At the r2SCAN shifted to the HSE06 gap level, Mg$_{2}$BaS$_{3}$ (Immm, No. 71) shows a photon energy hν at the 1 per micron onset of direct absorption of 3.62 eV, a theoretical absorption onset relative to the band gap of 0.68 eV, a photon energy hν at the 10 per micron onset of direct absorption of 4.56 eV, a direct-transition absorption coefficient α(589 nm) of 0.00 per μm and an ideal solar cell efficiency η (thickness L = 0.5 μm, direct absorption) of 0.9 %.
At the r2SCAN+rVV10 level, PuBrCl$_{2}$ (Cc, No. 9) shows a Pu atomic magnetic moment μ(Pu) of 4.71 Bohr magnetons and a Br atomic magnetic moment μ(Br) of -0.04 Bohr magnetons.
At the r²SCAN level, Fe4Ni15Si (P4/mmm) shows a saturation magnetization of 1.20 T and a spin polarisation at the Fermi level of -54 %.
According to r²SCAN, cubic Laves phase Pd$_{2}$Sr has a shear modulus of elasticity of 34.8 GPa, a Young's modulus (Y) of 92.6 GPa, a Poisson's coefficient ν of 0.33, a ρ$_{calc}$ of 8.23 g/cm3, an incompressibility K of 91.0 GPa and an elastic anisotropy (universal index) of 0.33. Experimentally, it has a density of 8.474 g/cm³ (Cu2Mg type (C15)).
At the r²SCAN level, SnAgTh (P6$_{3}$/mmc, No. 194) shows a resistivity × MFP, worst axis of 43.0 ×10⁻¹⁶ Ω m².
According to r2SCAN+U, V$_{5}$Ba$_{5}$O$_{14}$ (P1, No. 1) has an electronic density of states at the Fermi level N(E$_{F}$) of 0.043 per eV per atom.
According to r²SCAN, SnGa$_{6}$Zn$_{2}$ (C2/m, No. 12) has a Sn 5s electron count per atom (filled states) of 1.5, a mean energy of the filled tin 5s states measured from the Fermi level of -6.35 eV, a Sn 5p electron count per atom (filled states) of 2.1 and a mean energy of the filled tin 5p states measured from the Fermi level of -3.13 eV.
At the r²SCAN level, SrBa$_{3}$Si$_{2}$O$_{8}$ (P$\bar{3}$m1, No. 164) shows an effective mass of electrons of 0.99 m₀.
According to r2SCAN+rVV10, C$_{8}$H$_{7}$Cl$_{2}$N$_{3}$S (P$\bar{1}$, No. 2) has a VB1–VB2 splitting of 0.18 eV.
At the r²SCAN level, elpasolite Cs2NaLaF6 (Fm-3m) shows a Cs 5p electron count per atom (filled states) of 5.9, a mean energy of the filled cesium 5p states measured from the valence band edge of -4.62 eV, a La 5d electron count per atom (filled states) of 1.0, a mean energy of the filled lanthanum 5d states measured from the valence band edge of -1.34 eV, a La 4f electron count per atom (filled states) of 0.2 and a mean energy of the filled lanthanum 4f states measured from the valence band edge of -0.48 eV.
At the r²SCAN level, Ga$_{3}$Zn$_{4}$Mg$_{2}$ (P$\bar{1}$, No. 2) shows a CIELAB lightness L* of 90, a CIE a* of 0.00, a colour coordinate b* of -3 and a CIELAB chroma C* of 3.
At the r²SCAN level, CrDyPrN$_{4}$ (P2$_{1}$/m, No. 11) (remark: 4f levels left out) shows a distance to the convex hull of 34 meV atom⁻¹ and a ρ$_{calc}$ of 6.91 g/cm3.
According to r2SCAN+rVV10, KLi2BiCl6 (R-3) has an electron DOS effective mass of 1.7 m₀, an electron effective density of states (Nc) at 300 K of 5.4e+19 per cm³, an energy offset of the second conduction band from the first of 0.62 eV, an effective mass of a hole (m*$_{h}$) of 4.1 m₀, a hole density-of-states effective mass of 14 m₀ and a valence band effective density of states N$_{v}$ at 300 K of 1.3e+21 per cm³.
At the r2SCAN shifted to the HSE06 gap with spin–orbit coupling level, WPtSrO$_{6}$ (P312, No. 149) shows a refractive index perpendicular to the c axis at 589 nm of 2.36 and a n$_{c}$(589 nm) of 2.07.
According to r2SCAN+rVV10, Y5Si2Bi2 (Cmce) has an Y 4d electron count per atom (filled states) of 2.0, a mean energy of the filled yttrium 4d states measured from the Fermi level of -2.39 eV, a Si 3p electron count per atom (filled states) of 3.1, a mean energy of the filled silicon 3p states measured from the Fermi level of -2.43 eV, a Bi 6s electron count per atom (filled states) of 1.6 and a mean energy of the filled bismuth 6s states measured from the Fermi level of -11.31 eV.
According to r²SCAN, MoCr3 (Fm-3m) has a ⟨V$_{Bader}$⟩(Mo) of 17.3 Å3 and a ⟨V$_{Bader}$⟩(Cr) of 12.2 Å3.
At the r2SCAN+rVV10 level, Rb2LiScCl6 (Fm-3m) shows an electric field gradient V$_{zz}$ at Rb of 0.00 ×10²¹ V/m², an electric field gradient V$_{zz}$ at Li of 0.00 ×10²¹ V/m², an electric field gradient V$_{zz}$ at Sc of 0.00 ×10²¹ V/m², an electric field gradient V$_{zz}$ at Cl of 5.73 ×10²¹ V/m², an EFG asymmetry (Cl) of 0.00 and a Cl quadrupolar coupling constant C$_{Q}$ (absolute value) of 11.3 MHz.
According to HSE, Mo$_{2}$Br$_{8}$Cl (C2/m, No. 12) has a size of the largest magnetic moment inside any molybdenum atomic sphere of 1.22 Bohr magnetons.
According to r²SCAN, GaAu$_{2}$Ca (R$\bar{3}$m, No. 166) has a Ga quadrupolar coupling constant C$_{Q}$ (absolute value) of 36.1 MHz and a highest-frequency Ga NQR line of 18.1 MHz.
According to r²SCAN, Pt2AuB (R-3m) has an electronic density of states at the Fermi level N(E$_{F}$) of 0.20 per eV per atom.
At the r²SCAN level, La2NiRh4Sb3 (P-4m2) shows a plasma energy ħω_p of 2.52 eV, a √⟨v_F²⟩ of 2.83 ×10⁵ m/s, a ρ$_{0λ}$ product of 24.8 ×10⁻¹⁶ Ω m², a minimum unscreened plasma frequency of 1.73 eV, a largest principal plasma frequency of 2.84 eV and a ρ$_{0λ}$ along the best axis of 20.1 ×10⁻¹⁶ Ω m².
According to r²SCAN, ScPdYSe$_{3}$ (Cmcm, No. 63) has an Y 4d electron count per atom (filled states) of 1.8, a Pd 4d electron count per atom (filled states) of 9.3, a mean energy of the filled palladium 4d states measured from the valence band edge of -2.78 eV, a Sc 3d electron count per atom (filled states) of 1.7, a mean energy of the filled scandium 3d states measured from the valence band edge of -3.16 eV and a Se 4p electron count per atom (filled states) of 4.7.
According to r2SCAN+rVV10, NpAc$_{2}$Tl$_{3}$Se$_{6}$ (C2/m, No. 12) has a nearest-neighbour bond length d(Np–Se) of 2.96 angstrom, a nearest-neighbour bond length d(Ac–Se) of 3.10 angstrom and a nearest-neighbour bond length d(Tl–Se) of 3.30 angstrom.
According to r²SCAN, BiHfMg$_{14}$ (P$\bar{6}$m2, No. 187) has a reflectance trough wavelength of 580 nm and a reflectance at the dip minimum of 73 %.